single In atom adsorbed at a close-packed step of Pt(100) by transition-state theory on PBEsol with r2SCAN+rVV10's prefactor (remark: the same calculation in r2SCAN+rVV10 missed its lab check on barriers) → rate constant k(25 °C) per path for hops along the step's lower edge 260000 s⁻¹, rate constant k(100 °C) per path for hops along the step's lower edge 7e+06 s⁻¹, rate constant k(250 °C) per path for hops along the step's lower edge 2.9e+08 s⁻¹, rate constant k(400 °C) per path for hops along the step's lower edge 2.3e+09 s⁻¹